According to PBE+U, CsNa2FeO3 [Pmmn] has a largest local spin magnetic moment μ_spin of 4.070 μ_B. At the r2SCAN level, CrN [I4/mmm] (under biaxial strain of +2.4% in the (001) plane, other dimensions fixed) shows a largest local spin magnetic moment μ_spin of 2.570 μ_B. Experiment gives unstrained CrN (phase not stated) an ordered moment of 2.4 μB (for Cr, 77 K).